Formula, Space group, System, Functional, Remark, Result
ferroelectric orthorhombic HfO2, -, "complex of a H interstitial and substitutional N on the O site, charge -1, spin 1/2, on the O site with 3 Hf at a mean 2.10 Å, about C1 symmetry, nucleus: N with 1 H at 1.02 Å and 3 Hf at 2.09 to 2.24 Å, part of the defect, 3.46 Å from the atom with the most spin", r2SCAN on HSE06 geometries, this charge is never the stable one; the electron may be partly the host's own; in a test radical the isotropic part was over 25% off the all-electron value, isotropic ¹⁴N hyperfine coupling a -0.08 MHz; axial ¹⁴N hyperfine coupling b (A∥ = a + 2b) 0.13 MHz
cubic BN, -, "substitutional Ti on the B site, charge 0, spin 1/2, about D2d symmetry, nucleus: N with 4 B at 1.54 to 1.57 Å, 3.99 Å from the atom with the most spin, mean of 8 alike", DD-PBE0 on HSE06 geometries, -, isotropic ¹⁴N hyperfine coupling a 0.91 MHz; axial ¹⁴N hyperfine coupling b (A∥ = a + 2b) 0.14 MHz; quadrupole coupling eQVzz/h of ¹⁴N -0.43 MHz; net spin on the atom (in its Voronoi cell) 0.001 electrons
wurtzite AlN, P63mc, "Li on Al's site next to O on N's site, charge 0, spin 1/2, about Cs symmetry, nucleus: N with 4 Al at 1.89 to 1.91 Å, 2.89 Å from the atom with the most spin, mean of 2 alike", DD-PBE0 on HSE06 geometries, -, isotropic ¹⁴N hyperfine coupling a 3.38 MHz; axial ¹⁴N hyperfine coupling b (A∥ = a + 2b) 2.53 MHz; quadrupole coupling eQVzz/h of ¹⁴N 0.22 MHz; net spin on the atom (in its Voronoi cell) 0.044 electrons
GaN, -, "substitutional Sr on the Ga site, charge +1, spin 1, about Cs symmetry, nucleus: N with 4 Ga at 1.92 to 1.96 Å, 2.84 Å from the atom with the most spin, mean of 2 alike", r2SCAN on HSE06 geometries, in a test radical the isotropic part was over 25% off the all-electron value, isotropic ¹⁴N hyperfine coupling a 2.70 MHz; axial ¹⁴N hyperfine coupling b (A∥ = a + 2b) 1.84 MHz
GaInO4Zn, P2/m, "complex of substitutional N on the O site and substitutional N on the O site, Ga and Zn ordered in rows, charge -1, spin 1/2, on the O site with 2 Ga and 2 Zn at a mean 2.03 Å and the O site with 2 Ga and 2 Zn at a mean 2.03 Å, about C1 symmetry, nucleus: N with 2 Ga at 1.91 to 1.94 Å and 1 Zn at 1.98 Å, part of the defect and with the most spin", DD-PBE0 on HSE06 geometries, -, isotropic ¹⁴N hyperfine coupling a 30.4 MHz; axial ¹⁴N hyperfine coupling b (A∥ = a + 2b) 38.9 MHz; quadrupole coupling eQVzz/h of ¹⁴N 4.57 MHz; net spin on the atom (in its Voronoi cell) 0.841 electrons
α-quartz SiO2, P3221, "N on O's site next to Zr on Si's site, charge +2, spin 1/2, about C1 symmetry, nucleus: N with 1 O at 1.32 Å, 1 Si at 1.79 Å and 1 Zr at 2.17 Å, part of the defect and with the most spin", DD-PBE0 on HSE06 geometries, -, isotropic ¹⁴N hyperfine coupling a 37.8 MHz; axial ¹⁴N hyperfine coupling b (A∥ = a + 2b) 33.4 MHz; quadrupole coupling eQVzz/h of ¹⁴N -5.73 MHz; net spin on the atom (in its Voronoi cell) 0.649 electrons
cubic diamond (C), -, "complex of a N substitutional and a Be substitutional, charge +1, spin 1, about C3v symmetry, nucleus: N with 3 C at 1.51 Å and 1 Be at 1.59 Å, part of the defect, 2.75 Å from the atom with the most spin", r2SCAN on HSE06 geometries, in a test radical the isotropic part was over 25% off the all-electron value, isotropic ¹⁴N hyperfine coupling a -0.47 MHz; axial ¹⁴N hyperfine coupling b (A∥ = a + 2b) -0.10 MHz
ordered Hf0.5Zr0.5O2, Pc, "complex of substitutional N on the O site and substitutional La on the Hf site, polar orthorhombic phase, Hf and Zr in alternate (001) planes, charge +1, spin 1/2, on the O site with 2 Hf and 2 Zr at a mean 2.19 Å, about C1 symmetry, nucleus: N with 1 O at 1.36 Å, 1 Hf at 2.15 Å, 1 Zr at 2.15 Å and 1 La at 2.64 Å, part of the defect and with the most spin", DD-PBE0 on HSE06 geometries, this charge is never the stable one, isotropic ¹⁴N hyperfine coupling a 21.9 MHz; axial ¹⁴N hyperfine coupling b (A∥ = a + 2b) 34.9 MHz; quadrupole coupling eQVzz/h of ¹⁴N -6.19 MHz; net spin on the atom (in its Voronoi cell) 0.656 electrons
β-N4Si3, -, "complex of substitutional Ti on the Si site and substitutional B on the Si site, charge 0, spin 1/2, about Cs symmetry, nucleus: N with 3 Si at 1.74 to 1.75 Å, 2.82 Å from the atom with the most spin, mean of 2 alike", PBEsol on HSE06 geometries, -, isotropic ¹⁴N hyperfine coupling a 3.77 MHz; axial ¹⁴N hyperfine coupling b (A∥ = a + 2b) 4.52 MHz; quadrupole coupling eQVzz/h of ¹⁴N -1.40 MHz; net spin on the atom (in its Voronoi cell) 0.086 electrons
cubic O3Y2, Ia-3, "complex of substitutional N on the O site and substitutional Al on the Y site, charge 0, spin 1/2, on the Y site with 6 O at a mean 2.28 Å, about C1 symmetry, nucleus: N with 1 Al at 1.95 Å and 3 Y at 2.46 to 2.56 Å, part of the defect and with the most spin", PBEsol on HSE06 geometries, -, isotropic ¹⁴N hyperfine coupling a 16.3 MHz; axial ¹⁴N hyperfine coupling b (A∥ = a + 2b) 33.3 MHz; quadrupole coupling eQVzz/h of ¹⁴N 5.39 MHz; net spin on the atom (in its Voronoi cell) 0.797 electrons
MgO, Fm-3m, "N on O's site next to a vacancy of Mg, charge -1, spin 1, about C2v symmetry, nucleus: N with 5 Mg at 2.19 to 2.24 Å, part of the defect and with the most spin", r2SCAN on HSE06 geometries, in a test radical the isotropic part was over 25% off the all-electron value, isotropic ¹⁴N hyperfine coupling a 37.0 MHz; axial ¹⁴N hyperfine coupling b (A∥ = a + 2b) -19.1 MHz
sinoite (N2OSi2), -, "substitutional Bi on the Si site, charge 0, spin 1/2, about C1 symmetry, nucleus: N with 2 Si at 1.68 Å and 1 Bi at 2.11 Å, 3.95 Å from the atom with the most spin", r2SCAN on HSE06 geometries, in a test radical the isotropic part was over 25% off the all-electron value, isotropic ¹⁴N hyperfine coupling a 47.3 MHz; axial ¹⁴N hyperfine coupling b (A∥ = a + 2b) 12.6 MHz